DFT results

crystal & symmetry & method & colour CIELAB (L*) & colour CIELAB (a*) & colour CIELAB (b*) & colour CIELAB (C*) \\
\hline
Ti1 W7 & #229 & r2SCAN meta-GGA & 80 & 1 & 4 & 4 \\
Zr3Al2 & P42/mnm & r2SCAN meta-GGA & 72 & 2 & -1 & 2 \\
Mg1 Ni5 Zn4 & #123 & r2SCAN meta-GGA & 80 & -2 & 15 & 15 \\
Co2 Ga1 V1 & #225 & r2SCAN meta-GGA & 85 & 0.00 & 1 & 1 \\